Computed values

## rock salt AlN with Ga on 12.5% of the cation sites and Gd on 12.5% of the cation sites, stress-free, one quasi-random Al36Ga6Gd6N48 cell
r2SCAN+rVV10 results
effective coordination number of nitrogen: 5.4
average length of bonds to N: 2.070 angstrom

## Zn-Sn co-doped wurtzite GaN with 25% Zn and 25% Sn on the cation sites, σ = 0, single SQS configuration, Ga24Zn12Sn12N48
r2SCAN+rVV10 results
effective coordination number of nitrogen: 3.9
average length of bonds to N: 1.997 angstrom